{"compound": "Ca2PdCuP2", "space_group": "P-6m2", "system": "Ag substituting for Pd, 1 in 4", "method": "optB86b-vdW", "remark": "doubtful", "density of states within about 0.4 eV of the Fermi level [states/eV per atom]": 0.208}